Simulation summary

| Crystal | Space group | System | Method | Result |
|---|---|---|---|---|
| EuZn<sub>3</sub>In | I4mm | - | r2SCAN | density of states within about 0.2 eV of the Fermi energy 1.006 states/eV per atom; spin polarization ratio near the Fermi energy 56.33 %; shear modulus (VRH average) 19.74 GPa; E<sub>VRH</sub> 53.14 GPa; elastic stiffness constant C<sub>11</sub> 94.37 GPa; elastic stiffness constant C<sub>12</sub> 26.80 GPa |
| SmLa2O4Br | P4/mmm | - | HSE06 | density of states within about 0.2 eV of the Fermi energy 0.350 states/eV per atom; spin polarization ratio near the Fermi energy 100 %; largest atomic spin magnetic moment 4.991 Bohr magnetons |
| TiMoNiAl | F-43m | - | LDA | density of states within about 0.2 eV of the Fermi energy 1.120 states/eV per atom; ⟨v<sub>F</sub>⟩ 2.346 10⁵ m/s |
| Co3Si2 | R-3m | on the lattice of Co3Ge2 | PBEsol | density of states within about 0.2 eV of the Fermi energy 1.047 states/eV per atom; spin polarization ratio near the Fermi energy -44.35 %; largest atomic spin magnetic moment 0.337 Bohr magnetons |